First-principles data

[DD-PBE0 on HSE06 geometries] IGZO in P2/m, point defect Rh_Ga, Ga and Zn ordered in rows, charge +1, spin 1/2, about Cs symmetry, nucleus: Rh with 5 O at 1.86 to 2.05 Å, part of the defect and with the most spin (remark: transition-metal guests' couplings missed their lab check; the orbital term is left out, and may be large): isotropic ¹⁰³Rh hyperfine coupling a = 49.9 MHz, axial ¹⁰³Rh hyperfine coupling b (A∥ = a + 2b) = 24.7 MHz
[optB88-vdW//rev-vdW-DF2] fragmentation of the adsorbed aluminum amidinate Al(Me-amd)(CH₃) into Al(Me-amd)* + CH₃* on RhAl(110) terminated by a layer of aluminum and rhodium atoms, Me-amd: N,N'-dimethylacetamidinate (remark: the same calculation in rev-vdW-DF2 missed its lab check): reaction barrier measured from the adsorbed reactant = 0.81 eV
[scalar-relativistic PBE0] an isolated pair of neutral Ti and W atoms, lowest electronic state found, spin-unrestricted (remark: unlike r2SCAN's): 2M_S at R = 1.8 Å = 2
[RPBE//rev-vdW-DF2] cyclo[CH2CHCHCHCHCH] adsorbed on Al-terminated γ-TiAl(110) (remark: the same calculation in rev-vdW-DF2 missed its lab check): formation energy w.r.t. CH₄(g) + H₂(g) = 7.75 eV
[DFT (PBEsol)] α-In₂Se₃-type Ga₂S₃ monolayer, at -1% biaxial strain, in a form with sixfold metals and the middle anion centred (AbCaB), on the polar form's lattice (remark: not checked against measurements): total energy minus that of the polar structure = 295.10 meV per 5-atom cell
[r2SCAN on r2SCAN+rVV10 geometries] clean (1̄11) face of HfO₂ in the monoclinic phase, Ga atom (bonded to 3 C, and to O of the surface) of intact adsorbed GaMe3, adsorbed at a surface density of 0.76 × 10¹⁴ per cm²: net Bader charge of the gallium atom in the ground state = 1.40 e, Bader charge on core-ionised Ga, counting the hole's positive charge = 1.69 e, change in adsorbate Bader electron population from the ground state to the core-hole state (overestimates electron transfer) = 0.19
[r2SCAN+rVV10] substrate-free ZrO₂ film with a thickness of 6 cation layers, cut parallel to the (011) plane of the polar Pca21 crystal, P ∥ c, 1×2 cell, 1 O²⁻ moved (P− face → P+ face) per 76 Å² (remark: not checked against measurements; the k-mesh can miss a band edge): depth of the bulk conduction band minimum below the vacuum level of the positive polar face = 2.00 eV, bulk-referenced electron affinity (negative polarization face) = 1.69 eV
[ωB97M-V//r2SCAN+rVV10] CoCl2(10-14), reaction Co* + 2 Cl* + 2 THF(g) → Co vacancy + CoCl2(THF)2(g) at a top Co atom (originally bonded to 5 Cl), 1.49 nm² cell (remark: not checked against measurements): overall ΔE per removed atom = 1.01 eV
[rev-vdW-DF2//r2SCAN+rVV10] pristine Ru(0001), reaction RuCpEt(CO)2 → C9H9O2Ru* + H* (by C-H scission; RuCpEt(CO)2 = dicarbonyl(cyclopentadienyl)(ethyl)ruthenium) at a full inhibitor layer of bis(dimethylamino)dimethylsilane (bound by SiMe2(NMe2)2 → SiC6H17N2* + ½ H2; 1.9 per nm²), lateral cell area: 1.57 nm² (remark: not checked against measurements; the inhibitors move aside, over an unknown barrier): energy of the adsorbed products relative to the separated reactants = -0.05 eV
[RPBE on rescaled rev-vdW-DF2 geometries] O at a subsurface interstitial site of Rh(111), 1.8 oxygen atoms per nm², in the most stable of the sites lying up to 2.15 Å under the surface (remark: the same calculation in rev-vdW-DF2 missed its lab check on pure metals): oxygen absorption energy from H₂O gas with release of H₂ gas (positive = endothermic) = 3.46 eV, energy referenced to oxygen adsorbed on the surface = 2.92 eV
[LAK ΔSCF on r2SCAN geometries] amorphous oxide of Ga and Zn in the atomic ratio 1:1, hydroxyl's O at interstitial H (charge -1; with two electrons trapped on metals) (remark: a learned potential made the glass; some sites may ionize in a larger cell; most sites include a lasting rearrangement of the glass; most sites are probably less stable than at charge +1): 1σ spread of the O 1s core-level binding-energy shift over 8 sites = 0.30 eV
[ωB97X-D3(BJ)] gaseous Rh(thd)(CO)2⁺, doublet, cation of: dicarbonyl(2,2,6,6-tetramethyl-3,5-heptanedionato)rhodium: zero-point energy = 8.225 eV
[r2SCAN with spin–orbit coupling] D019 WIr3 in P63/mmc, r2SCAN structure: vF (Fermi-surface average) = 4.87 ×10⁵ m/s
[HSE06 (partly with r2SCAN force constants) + T-matrix and Boltzmann transport] alpha-alumina, point defect Si_O, orientationally averaged, 1×10²⁰ cm⁻³ defects in the +4 charge state, Si displaced on relaxation into an interstitial–vacancy-like pair, without phonon–carrier scattering (remark: the same calculation in r2SCAN missed its lab check on dopants that give free carriers; the defect's scattering is probably a little low): phononic thermal conductivity kph at 200 K = 37.3 W m-1 K-1, phononic thermal conductivity kph at 400 K = 18.5 W m-1 K-1, phononic thermal conductivity kph at 600 K = 13.2 W m-1 K-1
[r2SCAN-D4/SMD//B3LYP-D4] reaction of Si(OSiH₃)₃–OH (model compound for SiO₂) with H₃PO₄ and the H₃O⁺ ion that cleaves the Si–O linkage in water, with 3 extra water molecules treated explicitly, 1 mol L⁻¹ preassembled etchant, via an associative pathway (remark: this method missed its lab check; the change with temperature is unreliable): log10 of the Eyring rate constant per bond (s⁻¹) at 80 °C and 1 M preassociated etchant = 2.6, log10 of the Eyring rate constant per bond (s⁻¹) at 160 °C and 1 M preassociated etchant = 2.5
[r2SCAN + Boltzmann transport with a constant relaxation time] ZrAl3-type InPd₃ in I4/mmm, crystal structure from r2SCAN (remark: this method missed its lab check on Hall coefficients for a constant mean free path): ordinary RH at 295 K (H ∥ a, low-field limit, negative if electron-like) = 9.51 ×10⁻¹⁰ m³/C, 295 K low-field ordinary Hall coefficient (B along c, electrons negative, holes positive) = 1.01 ×10⁻¹⁰ m³/C, orientationally averaged weak-field ordinary Hall coefficient at 295 K = 6.67 ×10⁻¹⁰ m³/C
[transition-state theory with Eckart tunneling on CCSD(T)//ωB97X-D3(BJ)] IrH(CO)₃ + NH₃ → IrH₂(NH₂)(CO)₃ (gas phase, oxidative addition) (remark: the same calculation in ωB97M-V missed its lab check on rates; may be far slower at low pressure; its basis overbinds saddles with such heavy atoms, so the barrier is probably too low): log10 k_HPL at 100 °C (k in cm³/molecule/s) = -30.4, log10 k_HPL at 200 °C (k in cm³/molecule/s) = -26.9, log10 k_HPL at 300 °C (k in cm³/molecule/s) = -24.5, log10 k_HPL at 400 °C (k in cm³/molecule/s) = -22.8
[DFT-LDA] BaSnO₃ crystallized in a perovskite lattice, (001) film at +2% biaxial strain, space group Fmmm, pseudocubic axes a ≤ b (remark: the same calculation in PBEsol on the r2SCAN+rVV10 structure missed its lab check; its symmetry isn't settled): high-frequency dielectric constant along a = 4.99, high-frequency dielectric constant along b = 5.01, optical-frequency dielectric constant for E ∥ c = 4.93
[DFT-LDA] Al-doped m-ZrO₂ (P21/c), 6.25 cat% Al, with 1.56% compensating O vacancies, epitaxially strained to the (001) plane of the polar phase at +2% biaxial strain, in its own lowest-energy orientation, single Zr₃₀Al₂O₆₃ SQS (remark: not checked against measurements): shortest edge length of the pseudo-cubic unit cell = 5.093 angstrom, intermediate pseudocubic lattice parameter = 5.100 angstrom, pseudocubic long-axis length = 5.293 angstrom
[harmonic transition-state theory on rev-vdW-DF2] the reaction Zn(C2H5)* + IrF6* → Zn(C2H5)F* + IrF5* on Ir(111) (remark: this method missed its lab check on barriers): log10 of the site-normalized backward rate constant in s⁻¹ at unit coverages, 300 °C = -1.4
[r2SCAN+rVV10] amorphous SiO₂ (low density), one H2O molecule (remark: not checked against measurements; the glass is a bond-switching model; in some cells what the saddle joins is unconfirmed, or a lower path may be missing, or the top is approximate, as no saddle converged, or one of the path's saddles is unconfirmed, so the barrier may be too low): 5-cell median of the bottleneck energy on the easiest permeation path through the glass, relative to the permeant in vacuum = -0.26 eV, permeation activation energy EP including zero-point energy (highest point of the easiest path across the glass, gas-phase reference, 5-cell median) = -0.21 eV, median of ETS − E_min for diffusion over 5 cells (TS: highest point of the easiest path through the glass, min: lowest-energy site) = 0.28 eV, diffusion activation barrier ED with zero-point vibrational energy (deepest well to the highest point on the easiest path through the amorphous matrix, median for 5 cells) = 0.22 eV
[r2SCAN+rVV10] bare TiN(100), C atom (bonded to 2 C and N) of intact adsorbed aniline, coverage 0.86 per nm²: minimum bond distance r_min(C–C) = 1.39 angstrom, longest C–C bond = 1.40 angstrom, internuclear distance of the carbon-nitrogen bond = 1.41 angstrom, vertical distance above the highest heavy atom of the adsorbate-free surface = 2.7 angstrom
[ωB97X-D3(BJ)] gaseous V(SH)3⁺, doublet, cation of: tris(sulfanyl)vanadium: smallest vanadium–sulfur internuclear separation (central atom to ligand) = 2.137 angstrom, longest centre–ligand distance r_max(V–S) = 2.153 angstrom, smallest angle between two V–S bonds at the same V atom = 105 degrees, widest angle at vanadium between two V–S bonds = 114 degrees
[harmonic transition-state theory on r2SCAN+rVV10//rev-vdW-DF2] the reaction COOH* → CO* + OH* on Si-terminated C49-TiSi2(021) (axes a < c < b) (remark: the same calculation in rev-vdW-DF2 missed its lab check on barriers): log10 of the rate constant of the forward reaction in s⁻¹ at 200 °C = 4.4, log10 of the rate constant of the forward reaction in s⁻¹ at 300 °C = 6.1, log10 of the rate constant of the forward reaction in s⁻¹ at 400 °C = 7.3, log10 of the site-normalized backward rate constant in s⁻¹ at unit coverages, 300 °C = -1.8